Computed values

Ag2PdAu9 (C2/m)
functional: DFT (PBEsol)
volume per atom: 16.7 Å³ per atom

Al6Si5 (R-3c), at 20 GPa
functional: DFT (r2SCAN)
average electron effective mass: 0.21 m_e

LuFeSi (I4/mmm)
functional: DFT (PBEsol)
K0: 112 GPa

CuCr2S4 (P2/m)
functional: SCAN
total magnetic moment per atom: 0.73 μB per atom
measured: CuCr2S4 (spinel, Fd-3m): saturation moment per atom 0.654 μB (4 K)